Computed values

| Crystal | Space group | System | Theory | Remark | Result |
|---|---|---|---|---|---|
| Ga6N3PAs2 | P31m | - | vdW-DF-C09 | - | near-Fermi-level density of states (DOS, window half-width ≈ 0.4 eV) 0.103 states/eV per atom |
| Hf5TiIn2 | C222 | - | PBEsol | doubtful: the average over energy may be far from the value at the Fermi level itself, and can even change the other way | near-Fermi-level density of states (DOS, window half-width ≈ 0.4 eV) 0.880 states/eV per atom |
| Ta2WB6 | R-3m | - | r2SCAN | - | near-Fermi-level density of states (DOS, window half-width ≈ 0.4 eV) 0.340 states/eV per atom; frequency of the highest optical mode at Γ in the computed cell 862.4 cm^-1 |
| MgZnZr2Rh2 | Imma | - | LDA | - | near-Fermi-level density of states (DOS, window half-width ≈ 0.4 eV) 0.640 states/eV per atom |
| Ta2TiSi3C6 | P3m1 | +1.2% shear strain between [0001] and [11-20] | r2SCAN | - | near-Fermi-level density of states (DOS, window half-width ≈ 0.4 eV) 0.289 states/eV per atom; E_strain 0.305 meV per atom; shear stress τ 0.683 GPa |
| Fe6Al3VSi2 | Cmmm | +0.8% uniaxial strain along [001] | r2SCAN | - | near-Fermi-level density of states (DOS, window half-width ≈ 0.4 eV) 0.699 states/eV per atom; E_strain 0.674 meV per atom; uniaxial normal stress (compression negative) 2.606 GPa |
| LaAg2Si2 | Fmmm | - | r2SCAN | - | near-Fermi-level density of states (DOS, window half-width ≈ 0.4 eV) 0.255 states/eV per atom |
| In | R-3m | - | BEEF-vdW | - | near-Fermi-level density of states (DOS, window half-width ≈ 0.4 eV) 0.570 states/eV per atom |
| Ba4Mn4Sn3Ge | I4mm | - | r2SCAN | not the ground state | near-Fermi-level density of states (DOS, window half-width ≈ 0.4 eV) 0.524 states/eV per atom; spin polarization near EF -41.47 %; Hill shear modulus 22.01 GPa; Young's modulus E in the Hill approximation 54.16 GPa; single-crystal elastic constant C11 75.65 GPa; single-crystal elastic constant C12 10.10 GPa |
| Zn2Ga2Sn2Bi5Sb | C2 | - | PBEsol | - | near-Fermi-level density of states (DOS, window half-width ≈ 0.4 eV) 0.177 states/eV per atom; Hill shear modulus 17.80 GPa; Young's modulus E in the Hill approximation 46.71 GPa; frequency of the highest optical mode at Γ in the computed cell 193.4 cm^-1; mixing enthalpy with respect to Imm2 ZnGaSnSb3 and Imm2 ZnGaSnBi3 -2.045 meV per atom; Poisson's ratio (Voigt–Reuss–Hill average) 0.312 |
| Ta2WN3 | R32 | - | PBEsol | - | near-Fermi-level density of states (DOS, window half-width ≈ 0.4 eV) 0.339 states/eV per atom; Hill shear modulus 220.5 GPa; Young's modulus E in the Hill approximation 554.1 GPa; frequency of the highest optical mode at Γ in the computed cell 578.6 cm^-1; mixing enthalpy with respect to P-6m2 WN and P-6m2 TaN -13.47 meV per atom; Poisson's ratio (Voigt–Reuss–Hill average) 0.257 |
| inverse perovskite Sc3InN | - | - | PBEsol | - | near-Fermi-level density of states (DOS, window half-width ≈ 0.4 eV) 0.459 states/eV per atom |
| Zr2Ta2SiGe | Imma | +2% biaxial strain in the (001) plane | HSE06 | - | near-Fermi-level density of states (DOS, window half-width ≈ 0.4 eV) 0.352 states/eV per atom; E_strain 16.62 meV per atom; average in-plane normal stress (+ tensile, − compressive) 6.883 GPa |
| ErPdBi | F-43m | - | PBEsol+SOC | doubtful | near-Fermi-level density of states (DOS, window half-width ≈ 0.4 eV) 2.013 states/eV per atom |
| Sc2NbSiO7 | Cm | - | vdW-DF-cx | doubtful: a missing or small moment may come from starting with too little spin, or none | near-Fermi-level density of states (DOS, window half-width ≈ 0.4 eV) 0.380 states/eV per atom |
| In2GaBSb4 | Pmm2 | - | r2SCAN | - | near-Fermi-level density of states (DOS, window half-width ≈ 0.4 eV) 0.065 states/eV per atom |
| Ca3Y2ScPt6 | C2 | - | r2SCAN | - | near-Fermi-level density of states (DOS, window half-width ≈ 0.4 eV) 0.448 states/eV per atom; frequency of the highest optical mode at Γ in the computed cell 222.3 cm^-1; mixing enthalpy with respect to Amm2 CaYPt2 and Amm2 CaScPt2 3.623 meV per atom |
| Nb2SeS3 | P-3m1 | - | rVV10 | - | near-Fermi-level density of states (DOS, window half-width ≈ 0.4 eV) 0.560 states/eV per atom; Hill shear modulus 28.86 GPa; Young's modulus E in the Hill approximation 71.27 GPa; single-crystal elastic constant C11 140.1 GPa; single-crystal elastic constant C12 30.24 GPa; single-crystal elastic constant C13 14.96 GPa |
| Ba2BeAs2 | Cmc21 | - | WC | - | near-Fermi-level density of states (DOS, window half-width ≈ 0.4 eV) 0.163 states/eV per atom |
| orthorhombic palladium monogermanide | - | - | rev-vdW-DF2 | - | near-Fermi-level density of states (DOS, window half-width ≈ 0.4 eV) 0.281 states/eV per atom |
| Ti2TaMo3 | Pm | - | r2SCAN | - | near-Fermi-level density of states (DOS, window half-width ≈ 0.4 eV) 0.864 states/eV per atom; frequency of the highest optical mode at Γ in the computed cell 278.8 cm^-1 |
| Ta4Nb2Mo3W3 | I4/mmm | - | r²SCAN+SOC | - | near-Fermi-level density of states (DOS, window half-width ≈ 0.4 eV) 0.732 states/eV per atom |
| lanthanum nitride (LaN) | Fddd | on the lattice of LaO | optPBE-vdW | - | near-Fermi-level density of states (DOS, window half-width ≈ 0.4 eV) 0.385 states/eV per atom |
| In2Al4N5As | Cm | - | r2SCAN | - | near-Fermi-level density of states (DOS, window half-width ≈ 0.4 eV) 0.036 states/eV per atom; frequency of the highest optical mode at Γ in the computed cell 739.9 cm^-1 |
| Nb6Cu3Ag | Amm2 | - | HSE06 | - | near-Fermi-level density of states (DOS, window half-width ≈ 0.4 eV) 0.452 states/eV per atom; mixing enthalpy with respect to I4/mmm Nb3Cu2 and I4/mmm Nb3Ag2 14.04 meV per atom |
| SnZr3STe7 | P3m1 | -1.2% biaxial strain in the (0001) plane | r²SCAN+rVV10 | - | near-Fermi-level density of states (DOS, window half-width ≈ 0.4 eV) 0.276 states/eV per atom; E_strain 2.973 meV per atom; average in-plane normal stress (+ tensile, − compressive) -1.267 GPa |
| TiNbC | I41md | on the lattice of TiVC | r2SCAN | - | near-Fermi-level density of states (DOS, window half-width ≈ 0.4 eV) 0.522 states/eV per atom |
| Ca2AlF8 | C2/m | +4.5% shear strain between [100] and [010] | r2SCAN | - | near-Fermi-level density of states (DOS, window half-width ≈ 0.4 eV) 1.057 states/eV per atom; E_strain 1.279 meV per atom; shear stress τ 0.719 GPa |
| BaRuIrGe2 | F222 | - | AM05+U | - | near-Fermi-level density of states (DOS, window half-width ≈ 0.4 eV) 0.393 states/eV per atom |
| Ga2AlSbAs2 | C222 | - | optB88-vdW | - | near-Fermi-level density of states (DOS, window half-width ≈ 0.4 eV) 0.355 states/eV per atom |
| Ti2Nb2SeS | Imma | +2.25% shear strain between [010] and [001] | rVV10 | - | near-Fermi-level density of states (DOS, window half-width ≈ 0.4 eV) 0.670 states/eV per atom; E_strain 0.812 meV per atom; shear stress τ 0.636 GPa |
| Y2AgHgGa4Al2 | C222 | - | WC | - | near-Fermi-level density of states (DOS, window half-width ≈ 0.4 eV) 0.290 states/eV per atom |